Q: What does r2SCAN give for a Ga atom (bonded to 4 O; to 5 O without the defect; 2.44 Å from the defect) at an O vacancy holding two H (charge 0; as two H on metals; the missing O was bonded to 3 Ga; nearest metals Ga at 1.9 Å, Ga at 2.1 Å, Ga at 2.6 Å, Ga at 3.0 Å and Ga at 3.4 Å) in a-Ga-Zn-O (cation ratio Ga:Zn = 5:1) (remark: such values missed their lab check; a learned potential made the glass)?
A: The quadrupole interaction constant C_Q of the ⁷¹Ga nucleus is -20.7 MHz and the electric field gradient asymmetry parameter is 0.81.

Q: What does LAK on r2SCAN geometries give for a Ga atom (bonded to 4 O at 1.80 to 1.89 Å) in amorphous mixed oxide of indium, gallium and zinc in the atomic proportions 1:3:6 (defect-free, quenched sample 7) (remark: such values missed their lab check; a learned potential made the glass)?
A: The quadrupole interaction constant C_Q of the ⁷¹Ga nucleus is 18.2 MHz.

Q: What does r2SCAN give for a Ga atom (bonded to 4 O; 3.49 Å from the defect) at an O vacancy holding one H (charge +1; as H on metal; the missing O was bonded to 3 Ga; nearest metals Ga at 2.0 Å, Ga at 2.1 Å, Ga at 2.2 Å, In at 3.5 Å and In at 3.7 Å) in a-In-Ga-O (cation ratio In:Ga = 1:5) (remark: such values missed their lab check; a learned potential made the glass)?
A: The quadrupole interaction constant C_Q of the ⁷¹Ga nucleus is 22.1 MHz and the electric field gradient asymmetry parameter is 0.57.

Q: What does HSE06 on r2SCAN geometries give for a Ga atom (bonded to 5 O; to 4 O without the defect; 3.65 Å from the defect) at interstitial H (charge -1; as H on metal; nearest metals Zn at 1.6 Å, Zn at 1.7 Å, Ga at 2.5 Å, Zn at 2.5 Å and Ga at 3.0 Å) in amorphous mixed oxide of indium, gallium and zinc in the atomic proportions 2:1:3 (remark: such values missed their lab check; a learned potential made the glass; usually not the lowest form at this charge)?
A: The quadrupole interaction constant C_Q of the ⁷¹Ga nucleus is 8.2 MHz.

Task: estimate the LAK on r2SCAN geometries result for a Ga atom (bonded to 4 O; to 5 O without the defect; 2.46 Å from the defect) at interstitial H (charge -1; as H on metal; nearest metals Ga at 1.5 Å, Ga at 2.5 Å, Ga at 2.8 Å, Ga at 3.0 Å and Ga at 3.2 Å) in amorphous Ga2O3 (remark: such values missed their lab check; a learned potential made the glass; usually not the lowest form at this charge; includes a lasting rearrangement of the glass).
Answer: quadrupole interaction constant C_Q of the ⁷¹Ga nucleus 18.0 MHz

Q: What does r2SCAN give for a Ga atom (bonded to 4 O; 3.83 Å from the defect) at an O vacancy holding one H (charge -1; as H on metal; the missing O was bonded to 1 In and 2 Ga; nearest metals Ga at 1.5 Å, In at 1.6 Å, Ga at 2.3 Å, Ga at 3.3 Å and In at 3.4 Å) in a-In-Ga-O (cation ratio In:Ga = 1:2) (remark: such values missed their lab check; a learned potential made the glass; metals trap two of the electrons, and in HSE06 such forms are almost never as stable as charge +1)?
A: The quadrupole interaction constant C_Q of the ⁷¹Ga nucleus is 10.4 MHz and the electric field gradient asymmetry parameter is 0.29.

Task: estimate the LAK on r2SCAN geometries result for a Ga atom (bonded to 5 O; to 4 O without the defect; 3.54 Å from the defect) at interstitial H (charge -1; as H on metal; nearest metals Ga at 1.6 Å, Zn at 2.3 Å, Zn at 2.4 Å, Ga at 2.7 Å and Zn at 3.1 Å) in amorphous mixed oxide of indium, gallium and zinc in the atomic proportions 1:3:2 (remark: such values missed their lab check; a learned potential made the glass; usually not the lowest form at this charge).
Answer: quadrupole interaction constant C_Q of the ⁷¹Ga nucleus -12.7 MHz

Q: What does r2SCAN with semicore states give for a Ga atom (bonded to 4 O at 1.83 to 1.89 Å) (the 2nd highest in coupling of 3 such) in a-Ga-Zn-O (cation ratio Ga:Zn = 1:1) (defect-free, quenched sample 7) (remark: such values missed their lab check; a learned potential made the glass)?
A: The quadrupole interaction constant C_Q of the ⁷¹Ga nucleus is 16.6 MHz.